## plumboselite (Pb3O5Se)
r2SCAN and r2SCAN+rVV10 results
remark: signs depend on the cell's orientation
electronic contribution to the Pockels coefficient r33: -1.53 pm/V
electronic contribution to the Pockels coefficient r23: -0.38 pm/V
electronic contribution to the Pockels coefficient r42: -0.39 pm/V
electronic contribution to the Pockels coefficient r13: -0.53 pm/V
electronic contribution to the Pockels coefficient r51: -0.57 pm/V

## SrBPO5 (space group P3121)
r2SCAN results
remark: signs depend on the cell's orientation
electronic contribution to the Pockels coefficient r41: 0.00 pm/V
electronic contribution to the Pockels coefficient r11: -0.06 pm/V

## HgZnS2 (space group Cm)
r2SCAN results
remark: signs depend on the cell's orientation
electronic contribution to the Pockels coefficient r42: 2.54 pm/V
electronic contribution to the Pockels coefficient r11: -3.43 pm/V
electronic contribution to the Pockels coefficient r23: 2.60 pm/V
electronic contribution to the Pockels coefficient r62: 1.61 pm/V
electronic contribution to the Pockels coefficient r31: 2.01 pm/V
electronic contribution to the Pockels coefficient r21: 1.57 pm/V

## C14H20Cl2N2Na2O7S2 (space group C2, no. 5)
r2SCAN and r2SCAN+rVV10 results
remark: signs depend on the cell's orientation
electronic contribution to the Pockels coefficient r43: -0.26 pm/V
electronic contribution to the Pockels coefficient r32: -0.24 pm/V
electronic contribution to the Pockels coefficient r41: -0.01 pm/V
electronic contribution to the Pockels coefficient r22: 0.31 pm/V
electronic contribution to the Pockels coefficient r61: -0.01 pm/V
electronic contribution to the Pockels coefficient r63: 0.00 pm/V

## tetragonal GaAgS2
r2SCAN results
remark: signs depend on the cell's orientation
electronic contribution to the Pockels coefficient r41: -1.61 pm/V
electronic contribution to the Pockels coefficient r63: -1.53 pm/V

## Al6Cd4O12S (space group I-43m, no. 217)
r2SCAN results
remark: signs depend on the cell's orientation
electronic contribution to the Pockels coefficient r41: 0.34 pm/V

## TaLaCa2O6 (space group Pc, no. 7)
r2SCAN results
remark: signs depend on the cell's orientation
electronic contribution to the Pockels coefficient r23: -0.48 pm/V
electronic contribution to the Pockels coefficient r42: -0.49 pm/V
electronic contribution to the Pockels coefficient r51: 0.37 pm/V
electronic contribution to the Pockels coefficient r13: 0.35 pm/V
electronic contribution to the Pockels coefficient r11: -0.24 pm/V
electronic contribution to the Pockels coefficient r31: 0.20 pm/V

## BaSeS2 (space group P-42_1m, no. 113)
r2SCAN and r2SCAN+rVV10 results
remark: signs depend on the cell's orientation
electronic contribution to the Pockels coefficient r63: 0.16 pm/V
electronic contribution to the Pockels coefficient r41: 0.17 pm/V

## In3AsTeSe2 (space group Cm, no. 8)
r2SCAN and r2SCAN+rVV10 results
remark: signs depend on the cell's orientation
electronic contribution to the Pockels coefficient r42: 4.68 pm/V
electronic contribution to the Pockels coefficient r23: 4.45 pm/V
electronic contribution to the Pockels coefficient r53: 2.83 pm/V
electronic contribution to the Pockels coefficient r31: 2.86 pm/V
electronic contribution to the Pockels coefficient r11: -3.44 pm/V
electronic contribution to the Pockels coefficient r62: 1.04 pm/V

## TlGe3TaO9 (space group P-6c2)
r2SCAN results
remark: signs depend on the cell's orientation
electronic contribution to the Pockels coefficient r22: -0.11 pm/V

## Cd4MgS5 (space group R3m, no. 160)
r2SCAN and r2SCAN+rVV10 results
remark: signs depend on the cell's orientation
electronic contribution to the Pockels coefficient r33: 1.88 pm/V
electronic contribution to the Pockels coefficient r22: -1.45 pm/V
electronic contribution to the Pockels coefficient r13: -0.95 pm/V
electronic contribution to the Pockels coefficient r51: -0.96 pm/V

## ZrHf2GeO8 (space group I-42m, no. 121)
r2SCAN results
remark: signs depend on the cell's orientation
electronic contribution to the Pockels coefficient r41: -0.50 pm/V
electronic contribution to the Pockels coefficient r63: -0.47 pm/V